| crystal | symmetry | case | method | remark | conduction-band effective mass [mₑ] |
|---|---|---|---|---|---|
| Cs3Bi7Se12 | Cm | - | DFT (r2SCAN) | - | 0.23 |
| Pb₆CdSe₇ | R3̄m | - | DFT-PBEsol | doubtful: the gap is so narrow that the bands may be inverted | 0.11 |
| Br₂Cl₃F₃ | Cm | - | r2SCAN+D4 | doubtful | 1.00 |
| tetragonal strontium tungstate | - | +3.6% uniaxial strain along [001], other dimensions held | optB88-vdW | - | 2.76 |